crystal & symmetry & case & theory & result \\
\hline
La6Ru2Zn & C2/m, no. 12 & 99Ru Mössbauer resonance & r²SCAN & Ru Mössbauer isomer shift with respect to ruthenium metal -0.07 mm/s; electric quadrupole interaction parameter eQV_zz for ruthenium 1.19 mm/s; electric field gradient (EFG) Vzz at ruthenium nuclei 15.4 ×10²¹ V/m²; ηQ(Ru) 0.15 \\
SrRuSn4 & I4/mcm, no. 140 & 99Ru Mössbauer resonance & r²SCAN & Ru Mössbauer isomer shift with respect to ruthenium metal -0.62 mm/s; electric quadrupole interaction parameter eQV_zz for ruthenium 0.03 mm/s; electric field gradient (EFG) Vzz at ruthenium nuclei 0.43 ×10²¹ V/m²; ηQ(Ru) 0.00 \\
RuRh9Pt2 & P4/mmm & 99Ru Mössbauer spectrum & r²SCAN & Ru Mössbauer isomer shift with respect to ruthenium metal -0.07 mm/s; electric quadrupole interaction parameter eQV_zz for ruthenium -0.06 mm/s; electric field gradient (EFG) Vzz at ruthenium nuclei -0.78 ×10²¹ V/m²; ηQ(Ru) 0.00 \\
RuIr2Cu & P4/mmm, no. 123 & 99Ru Mössbauer resonance & r²SCAN & Ru Mössbauer isomer shift with respect to ruthenium metal -0.07 mm/s; electric quadrupole interaction parameter eQV_zz for ruthenium -0.21 mm/s; electric field gradient (EFG) Vzz at ruthenium nuclei -2.73 ×10²¹ V/m²; ηQ(Ru) 0.00 \\
TiRuTe & F-43m & 99Ru Mössbauer spectrum & r²SCAN & Ru Mössbauer isomer shift with respect to ruthenium metal -0.42 mm/s; electric quadrupole interaction parameter eQV_zz for ruthenium 0.00 mm/s \\
CoRuS4 & P21/c, no. 14 & 99Ru Mössbauer resonance & r²SCAN & Ru Mössbauer isomer shift with respect to ruthenium metal -0.43 mm/s; electric quadrupole interaction parameter eQV_zz for ruthenium -0.26 mm/s; electric field gradient (EFG) Vzz at ruthenium nuclei -3.31 ×10²¹ V/m²; ηQ(Ru) 0.62 \\
RuSb2Te & Immm, no. 71 & 99Ru Mössbauer resonance & r2SCAN+rVV10 & Ru Mössbauer isomer shift with respect to ruthenium metal -0.50 mm/s; electric quadrupole interaction parameter eQV_zz for ruthenium 0.66 mm/s; electric field gradient (EFG) Vzz at ruthenium nuclei 8.52 ×10²¹ V/m²; ηQ(Ru) 0.32 \\
Ba2Ru2Ga5 & P4/mmm, no. 123 & 99Ru Mössbauer resonance & r²SCAN & Ru Mössbauer isomer shift with respect to ruthenium metal -0.24 mm/s; electric quadrupole interaction parameter eQV_zz for ruthenium 0.17 mm/s; electric field gradient (EFG) Vzz at ruthenium nuclei 2.19 ×10²¹ V/m²; ηQ(Ru) 0.00 \\
La8Ru2Zn & C2/m & 99Ru Mössbauer spectrum & r²SCAN & Ru Mössbauer isomer shift with respect to ruthenium metal 0.15 mm/s; electric quadrupole interaction parameter eQV_zz for ruthenium -1.69 mm/s; electric field gradient (EFG) Vzz at ruthenium nuclei -21.8 ×10²¹ V/m²; ηQ(Ru) 0.15 \\
Sr2AlRuO6 & Fm-3m, no. 225 & 99Ru Mössbauer resonance & r²SCAN & Ru Mössbauer isomer shift with respect to ruthenium metal 0.04 mm/s; electric quadrupole interaction parameter eQV_zz for ruthenium -0.01 mm/s; electric field gradient (EFG) Vzz at ruthenium nuclei -0.179 ×10²¹ V/m²; ηQ(Ru) 0.00 \\
CsRu(SO4)2 & C2/m, no. 12 & 99Ru Mössbauer resonance & r²SCAN & Ru Mössbauer isomer shift with respect to ruthenium metal -0.73 mm/s; electric quadrupole interaction parameter eQV_zz for ruthenium -1.29 mm/s; electric field gradient (EFG) Vzz at ruthenium nuclei -16.7 ×10²¹ V/m²; ηQ(Ru) 0.62 \\
RuIr5Ga6 & Immm, no. 71 & 99Ru Mössbauer resonance & r²SCAN & Ru Mössbauer isomer shift with respect to ruthenium metal -0.67 mm/s; electric quadrupole interaction parameter eQV_zz for ruthenium -0.09 mm/s; electric field gradient (EFG) Vzz at ruthenium nuclei -1.21 ×10²¹ V/m²; ηQ(Ru) 0.74 \\
NbNiRuGa & I-4m2 & 99Ru Mössbauer spectrum & r²SCAN & Ru Mössbauer isomer shift with respect to ruthenium metal -0.22 mm/s; electric quadrupole interaction parameter eQV_zz for ruthenium -0.27 mm/s; electric field gradient (EFG) Vzz at ruthenium nuclei -3.49 ×10²¹ V/m²; ηQ(Ru) 0.00 \\
LaRu2RhB2 & Cmmm, no. 65 & 99Ru Mössbauer resonance & r²SCAN & Ru Mössbauer isomer shift with respect to ruthenium metal -0.22 mm/s; electric quadrupole interaction parameter eQV_zz for ruthenium 0.53 mm/s; electric field gradient (EFG) Vzz at ruthenium nuclei 6.84 ×10²¹ V/m²; ηQ(Ru) 0.45 \\
La2RuZn3 & R-3m, no. 166 & 99Ru Mössbauer resonance & r²SCAN & Ru Mössbauer isomer shift with respect to ruthenium metal -0.31 mm/s; electric quadrupole interaction parameter eQV_zz for ruthenium 0.02 mm/s; electric field gradient (EFG) Vzz at ruthenium nuclei 0.27 ×10²¹ V/m²; ηQ(Ru) 0.00 \\
HfFeRuGa & I-4m2, no. 119 & 99Ru Mössbauer resonance & r²SCAN & Ru Mössbauer isomer shift with respect to ruthenium metal -0.31 mm/s; electric quadrupole interaction parameter eQV_zz for ruthenium 0.02 mm/s; electric field gradient (EFG) Vzz at ruthenium nuclei 0.25 ×10²¹ V/m²; ηQ(Ru) 0.00 \\
ScHfRuAl & P4mm & 99Ru Mössbauer spectrum & r²SCAN & Ru Mössbauer isomer shift with respect to ruthenium metal -0.06 mm/s; electric quadrupole interaction parameter eQV_zz for ruthenium 0.06 mm/s; electric field gradient (EFG) Vzz at ruthenium nuclei 0.76 ×10²¹ V/m²; ηQ(Ru) 0.00 \\
AgRuO3 & R-3c & 99Ru Mössbauer spectrum & r²SCAN & Ru Mössbauer isomer shift with respect to ruthenium metal -0.03 mm/s; electric quadrupole interaction parameter eQV_zz for ruthenium 0.45 mm/s; electric field gradient (EFG) Vzz at ruthenium nuclei 5.79 ×10²¹ V/m²; ηQ(Ru) 0.00 \\
Er2Mg3Ru & P4/mmm, no. 123 & 99Ru Mössbauer resonance & r²SCAN & Ru Mössbauer isomer shift with respect to ruthenium metal -0.04 mm/s; electric quadrupole interaction parameter eQV_zz for ruthenium 0.51 mm/s; electric field gradient (EFG) Vzz at ruthenium nuclei 6.56 ×10²¹ V/m²; ηQ(Ru) 0.00 \\
MnCoRuZn & F-43m & 99Ru Mössbauer spectrum & r²SCAN & Ru Mössbauer isomer shift with respect to ruthenium metal -0.21 mm/s; electric quadrupole interaction parameter eQV_zz for ruthenium -0.20 mm/s; electric field gradient (EFG) Vzz at ruthenium nuclei -2.62 ×10²¹ V/m²; ηQ(Ru) 0.00 \\
VFeRu2 & Fm-3m, no. 225 & 99Ru Mössbauer resonance & r²SCAN & Ru Mössbauer isomer shift with respect to ruthenium metal -0.06 mm/s; electric quadrupole interaction parameter eQV_zz for ruthenium 0.00 mm/s \\
Ru2ZrGe & Fm-3m, no. 225 & 99Ru Mössbauer resonance & r²SCAN & Ru Mössbauer isomer shift with respect to ruthenium metal -0.58 mm/s; electric quadrupole interaction parameter eQV_zz for ruthenium 0.00 mm/s \\
Ru2NiSi & P4/mmm, no. 123 & 99Ru Mössbauer resonance & r²SCAN & Ru Mössbauer isomer shift with respect to ruthenium metal -0.31 mm/s; electric quadrupole interaction parameter eQV_zz for ruthenium 0.22 mm/s; electric field gradient (EFG) Vzz at ruthenium nuclei 2.82 ×10²¹ V/m²; ηQ(Ru) 0.18 \\
Nb3Ru4Cu & I4/mmm, no. 139 & 99Ru Mössbauer resonance & r²SCAN & Ru Mössbauer isomer shift with respect to ruthenium metal -0.08 mm/s; electric quadrupole interaction parameter eQV_zz for ruthenium 0.26 mm/s; electric field gradient (EFG) Vzz at ruthenium nuclei 3.31 ×10²¹ V/m²; ηQ(Ru) 0.56 \\